First-principles data

MgPt2Al in I4/mmm was studied in r2SCAN (remark: without LO-TO splitting), where its highest zone-center phonon equals 351 cm⁻¹.